DFT results

We ran SOGGA on InGa3Sb3As (Pmm2) (+1.5% axial strain in the [100] direction) and found that its energy relative to the unstrained structure is 1.350 meV per atom and its stress along the uniaxial loading direction (positive for tension) is 1.000 GPa.

We ran HISS on LaPdCuZn (R3m) ((11-20)-plane biaxial strain: -2.4%) (remark: doubtful) and found that its energy relative to the unstrained structure is 9.727 meV per atom.

When Ba3CaTe4 (Cmmm) (+2% biaxial strain in the (001) plane, other dimensions held) is calculated with PET-MAD-S 1.6+D3(BJ) (machine-learned potential), the energy relative to the unstrained structure is 7.849 meV per atom and the average of the two in-plane principal stresses (tension taken as positive) is 1.491 GPa.

We ran optPBE-vdW on Mg2CdZnO4 (P-4m2) (uniaxial [001] strain of +1%, laterally clamped) and found that its energy relative to the unstrained structure is 0.452 meV per atom and its stress along the uniaxial loading direction (positive for tension) is 1.340 GPa.

When zincblende HgTe ((001)-plane biaxial strain: -1.5%) is calculated with DFT (LDA), the energy relative to the unstrained structure is 1.990 meV per atom and the average of the two in-plane principal stresses (tension taken as positive) is -0.631 GPa.

We ran PET-MAD-S 1.6 (machine-learned potential) on SnGe5 (Imm2) ((010)-plane biaxial strain: +3%) and found that its energy relative to the unstrained structure is 15.09 meV per atom and its average of the two in-plane principal stresses (tension taken as positive) is 3.205 GPa.

We ran vdW-DF3-opt2 on TeS2 (R-3m) ((0001)-plane biaxial strain: -1%) and found that its energy relative to the unstrained structure is 1.682 meV per atom and its average of the two in-plane principal stresses (tension taken as positive) is -1.095 GPa.

We ran DFT (PBEsol) on AuAlS2 (R-3m) (+2% biaxial strain in the (0001) plane) and found that its energy relative to the unstrained structure is 6.030 meV per atom and its average of the two in-plane principal stresses (tension taken as positive) is 2.457 GPa.

We ran BEEF-vdW on GaBiO4 (Cmmm) (+2.25% shear strain between [100] and [001]) and found that its energy relative to the unstrained structure is 0.938 meV per atom and its shear stress component is 1.068 GPa.

When Föppl-structure LiO (-1% axial strain in the [11-20] direction) is calculated with DFT (PBEsol), the energy relative to the unstrained structure is 0.515 meV per atom and the stress along the uniaxial loading direction (positive for tension) is -1.569 GPa.

When HfZrSnS6 (Cm) ((001)-plane biaxial strain: +2%) is calculated with PET-MAD-S 1.6+D3(BJ) (machine-learned potential), the energy relative to the unstrained structure is 8.121 meV per atom and the average of the two in-plane principal stresses (tension taken as positive) is 2.844 GPa.

When MgZn4SSe4 (I-4m2) (+2% axial strain in the [001] direction) is calculated with DFT (LDA), the energy relative to the unstrained structure is 1.366 meV per atom and the stress along the uniaxial loading direction (positive for tension) is 1.006 GPa.

When KLuSe2 (P-3m1) ((10-10)-plane biaxial strain: +1%) is calculated with PET-MAD-S 1.6 (machine-learned potential), the energy relative to the unstrained structure is 1.544 meV per atom and the average of the two in-plane principal stresses (tension taken as positive) is 0.818 GPa.

When Na2PdC2 (P-3m1) (-3.6% uniaxial strain along [0001]) is calculated with DFT (r2SCAN), the energy relative to the unstrained structure is 29.49 meV per atom and the stress along the uniaxial loading direction (positive for tension) is -15.58 GPa.

We ran PET-OMat-S+D3(BJ) (machine-learned potential) on Ga3Al3TeSe2S3 (P31m) ((0001)-plane biaxial strain: -2%) and found that its energy relative to the unstrained structure is 7.331 meV per atom and its average of the two in-plane principal stresses (tension taken as positive) is -2.527 GPa.

We ran DFT (r2SCAN) on AlInWO6 (P312) ((10-10)-plane biaxial strain: -1%) and found that its energy relative to the unstrained structure is 2.874 meV per atom and its average of the two in-plane principal stresses (tension taken as positive) is -4.422 GPa.

We ran EAM (force field) on Fe2Co (P-3m1) ((0001)-plane biaxial strain: -3%) and found that its energy relative to the unstrained structure is 27.00 meV per atom and its average of the two in-plane principal stresses (tension taken as positive) is -13.07 GPa.

We ran CHGNet 0.3.0+D3(BJ) (machine-learned potential) on CdGa4P4Se (R3m) (+5.4% shear strain between [1-100] and [11-20]) and found that its energy relative to the unstrained structure is 2.363 meV per atom and its shear stress component is 0.587 GPa.

When Li2TaBiO6 (R3) ((0001)-plane biaxial strain: +0.5%) is calculated with DFT (PBEsol), the energy relative to the unstrained structure is 0.359 meV per atom and the average of the two in-plane principal stresses (tension taken as positive) is 1.039 GPa.

When Li4OBr2 (I4/mmm) (uniaxial [110] strain of +2.25%, laterally clamped) is calculated with DFT (r2SCAN), the energy relative to the unstrained structure is 1.784 meV per atom and the stress along the uniaxial loading direction (positive for tension) is 1.647 GPa.

We ran GFN1-xTB (tight binding) on Al3PAs2 (P63mc) (-1% uniaxial strain along [1-100]) and found that its energy relative to the unstrained structure is 0.577 meV per atom and its stress along the uniaxial loading direction (positive for tension) is -0.862 GPa.

We ran DFT (r2SCAN) on Na3In2GaO6 (P-31m) (-1% axial strain in the [0001] direction) and found that its energy relative to the unstrained structure is 0.849 meV per atom and its stress along the uniaxial loading direction (positive for tension) is -2.298 GPa.

When CsSbCl6 (R-3) ((0001)-plane biaxial strain: -2.4%) is calculated with WC, the energy relative to the unstrained structure is 2.606 meV per atom and the average of the two in-plane principal stresses (tension taken as positive) is -0.330 GPa.

We ran PET-MAD-S 1.6 (machine-learned potential) on TiWPtAl3 (Amm2) (-1% axial strain in the [010] direction) and found that its energy relative to the unstrained structure is 0.503 meV per atom and its stress along the uniaxial loading direction (positive for tension) is -1.069 GPa.